crystal & symmetry & case & theory & remark & result \\
\hline
ordered Cd$_{0.5}$Zn$_{0.5}$O & - & thin film exposing the (11$\bar{2}$0) face, film thickness ~8 Å, plane indexed on the ordered lattice, Sn replacing the outermost Cd atoms & PBEsol & - & average nearest-neighbor distance 1.986 angstrom; vertical height h between the lowest and highest atoms 7.441 angstrom; minimum distance d$_{min}$ from a substitution site to any atom in the rest of the slab 2.076 angstrom \\
B20 NiSi & P213 & (001) surface, 6.7 Å film & PBEsol & - & average nearest-neighbor distance 2.298 angstrom; extent of the slab's atomic coordinates along the surface normal 5.300 angstrom; minimum distance between any two atoms 2.267 angstrom \\
Tl2WCl6 & Fm-3m & (111) surface, 11.6 Å film & PBE & - & average nearest-neighbor distance 2.586 angstrom; extent of the slab's atomic coordinates along the surface normal 8.607 angstrom; minimum distance between any two atoms 2.369 angstrom \\
Ni2Cu3 & I4/mmm & (110) surface, 7.0 Å film & PBEsol & - & average nearest-neighbor distance 2.429 angstrom; extent of the slab's atomic coordinates along the surface normal 5.286 angstrom; minimum distance between any two atoms 2.407 angstrom \\
HgSe & - & (110) film, about 9 Å thick, with Te for the outermost Se & PBEsol & - & average nearest-neighbor distance 2.634 angstrom; vertical height h between the lowest and highest atoms 7.432 angstrom; minimum distance d$_{min}$ from a substitution site to any atom in the rest of the slab 2.746 angstrom \\
Heusler Co$_2$MnGa & - & (110) surface, 8.0 Å thick film & PBEsol & - & average nearest-neighbor distance 2.402 angstrom; extent of the slab's atomic coordinates along the surface normal 6.315 angstrom; minimum distance between any two atoms 2.348 angstrom \\
CoPt$_2$Ni & Pmmm, no. 47 & (110) surface, 6.4 Å thick film & PBEsol & - & average nearest-neighbor distance 2.569 angstrom; extent of the slab's atomic coordinates along the surface normal 4.262 angstrom; minimum distance between any two atoms 2.556 angstrom \\
NaAuTe & P63/mmc & (11-20) surface, 7.1 Å film & PBE & - & average nearest-neighbor distance 2.789 angstrom; extent of the slab's atomic coordinates along the surface normal 5.294 angstrom; minimum distance between any two atoms 2.627 angstrom \\
CsCl-type VMn & - & (110) surface, 4.0 Å thick film & LDA & doubtful & average nearest-neighbor distance 2.267 angstrom; extent of the slab's atomic coordinates along the surface normal 1.902 angstrom; minimum distance between any two atoms 2.267 angstrom \\
TiCoSi & P-62m & (10-10) surface, 15.6 Å film & PBE & - & average nearest-neighbor distance 2.409 angstrom; extent of the slab's atomic coordinates along the surface normal 14.54 angstrom; minimum distance between any two atoms 2.291 angstrom \\
TaMnGe$_4$ & C2/m, no. 12 & (100) surface, 8.2 Å thick film & PBEsol & - & average nearest-neighbor distance 2.596 angstrom; extent of the slab's atomic coordinates along the surface normal 6.744 angstrom; minimum distance between any two atoms 2.533 angstrom \\
ordered Bi$_2$S$_{1.5}$Te$_{1.5}$ & C2/m, no. 12 & 2D sheet, 2-layer & PBE+D3(BJ) & - & average nearest-neighbor distance 2.857 angstrom; vertical height h between the lowest and highest atoms 18.02 angstrom; average interlayer distance d 10.16 angstrom \\
GdFeO3-type BaZrS$_3$ & - & (001) surface, 6.9 Å thick film & PBEsol & - & average nearest-neighbor distance 2.553 angstrom; extent of the slab's atomic coordinates along the surface normal 6.202 angstrom; minimum distance between any two atoms 2.337 angstrom \\
YCBr & C2/m & sheet, 2 layers & PBE+D3(BJ) & - & average nearest-neighbor distance 2.173 angstrom; vertical height h between the lowest and highest atoms 16.54 angstrom; average interlayer distance d 9.834 angstrom \\
ScGaN2 & Pmn21 & (100) surface, 5.0 Å film & PBEsol & - & average nearest-neighbor distance 1.924 angstrom; extent of the slab's atomic coordinates along the surface normal 3.467 angstrom; minimum distance between any two atoms 1.855 angstrom \\
monoclinic InGaO$_3$ & - & (001) surface, 5.9 Å thick film & PBEsol & - & average nearest-neighbor distance 1.889 angstrom; extent of the slab's atomic coordinates along the surface normal 4.900 angstrom; minimum distance between any two atoms 1.809 angstrom \\
TiBi$_2$AlO$_6$ & R$\bar{3}$, no. 148 & (11$\bar{2}$0) surface, 8.3 Å thick film & PBEsol & - & average nearest-neighbor distance 1.949 angstrom; extent of the slab's atomic coordinates along the surface normal 7.706 angstrom; minimum distance between any two atoms 1.738 angstrom \\
zinc-blende CdSe & F$\bar{4}$3m, no. 216 & (110) surface, 11.0 Å thick film & PBE & - & average nearest-neighbor distance 2.635 angstrom; extent of the slab's atomic coordinates along the surface normal 9.101 angstrom; minimum distance between any two atoms 2.606 angstrom \\
ZrSnTe$_4$ & P2/m, no. 10 & 2D sheet, 2-layer & PBE+D3(BJ) & - & average nearest-neighbor distance 2.895 angstrom; vertical height h between the lowest and highest atoms 10.22 angstrom; average interlayer distance d 6.606 angstrom \\
FeCoNi & I4mm, no. 107 & (100) surface, 5.0 Å thick film & PBE & - & average nearest-neighbor distance 2.386 angstrom; extent of the slab's atomic coordinates along the surface normal 3.604 angstrom; minimum distance between any two atoms 2.303 angstrom \\
VRh2Sn & I4/mmm & (100) surface, 8.0 Å film & PBEsol & - & average nearest-neighbor distance 2.618 angstrom; extent of the slab's atomic coordinates along the surface normal 6.583 angstrom; minimum distance between any two atoms 2.508 angstrom \\
delafossite PdCoO$_2$ & R$\bar{3}$m, no. 166 & (11$\bar{2}$0) surface, 4.2 Å thick film & PBEsol & - & average nearest-neighbor distance 1.856 angstrom; extent of the slab's atomic coordinates along the surface normal 2.758 angstrom; minimum distance between any two atoms 1.814 angstrom \\
ordered In$_{0.75}$Ga$_{0.25}$N & Cm, no. 8 & (010) surface, 5.2 Å thick film & PBEsol & - & average nearest-neighbor distance 2.000 angstrom; extent of the slab's atomic coordinates along the surface normal 3.741 angstrom; minimum distance between any two atoms 1.854 angstrom \\
ordered Zr$_{0.5}$Ti$_{0.5}$GeSi & C2, no. 5 & (100) surface, 8.7 Å thick film & PBEsol & - & average nearest-neighbor distance 2.570 angstrom; extent of the slab's atomic coordinates along the surface normal 6.684 angstrom; minimum distance between any two atoms 2.513 angstrom \\